orthorhombic Sn3CdCs2Se8 (space group P2_12_12_1), Pr incorporated on the Cd sublattice by HSE06 (remark: further charges may be stable; 4f levels left out) -> transition level ε(-/+) measured from the VBM 1.87 eV, transition level ε(-/+) measured down from the CBM 0.14 eV
hexagonal Ta2Sr4O9 (space group P6_3/m), O vacancy, Wyckoff site 12i, x = 0.08, y = 0.35, z = 0.6 by DD-RSH-CAM -> transition level ε(2-/-) measured from the VBM 6.76 eV, transition level ε(2-/-) measured down from the CBM 0.86 eV
chalcopyrite BeSiAs2 (space group I-42d), interstitial As by DD-RSH-CAM (remark: further charges may be stable) -> transition level ε(-/+) measured from the VBM 1.00 eV, transition level ε(-/+) measured down from the CBM 0.68 eV
orthorhombic Sb2Se3, Se vacancy, Wyckoff 4c, x = 0.21, y = 0.25, z = 0.31 by r2SCAN+rVV10 with HSE06 band edges (remark: further charges may be stable) -> transition level ε(0/2+) measured from the VBM 0.90 eV, transition level ε(0/2+) measured down from the CBM 0.50 eV
hexagonal Ta2Ba4O9 (space group P6_3/m), Mo incorporated on the Ta sublattice by HSE06 -> transition level ε(0/+) measured from the VBM 3.33 eV, transition level ε(0/+) measured down from the CBM 2.26 eV, transition level ε(-/0) measured from the VBM 4.27 eV, transition level ε(-/0) measured down from the CBM 1.32 eV, transition level ε(2-/-) measured from the VBM 4.78 eV, transition level ε(2-/-) measured down from the CBM 0.81 eV
monoclinic TeSeO4 (space group Cc), O vacancy, position 4a, x/a = 0.5, y/b = 0.25, z/c = 0.82 by HSE06 -> transition level ε(+/2+) measured from the VBM 1.62 eV, transition level ε(+/2+) measured down from the CBM 2.57 eV, transition level ε(0/+) measured from the VBM 1.76 eV, transition level ε(0/+) measured down from the CBM 2.43 eV, transition level ε(-/0) measured from the VBM 3.11 eV, transition level ε(-/0) measured down from the CBM 1.08 eV
orthorhombic AlY3O6 (space group Cmc2_1), Y vacancy, crystallographic site 8b, atomic coordinates (0.19, 0.39, 0.04) by r2SCAN with HSE06 band edges -> transition level ε(+/2+) measured from the VBM 0.50 eV, transition level ε(+/2+) measured down from the CBM 5.58 eV, transition level ε(0/+) measured from the VBM 1.11 eV, transition level ε(0/+) measured down from the CBM 4.97 eV, transition level ε(-/0) measured from the VBM 1.45 eV, transition level ε(-/0) measured down from the CBM 4.62 eV
orthorhombic Sr3SiO (space group Pnma), B incorporated on the Si sublattice by r2SCAN+rVV10 with HSE06 band edges -> transition level ε(0/+) measured from the VBM 0.05 eV, transition level ε(0/+) measured down from the CBM 0.66 eV, transition level ε(-/0) measured from the VBM 0.37 eV, transition level ε(-/0) measured down from the CBM 0.33 eV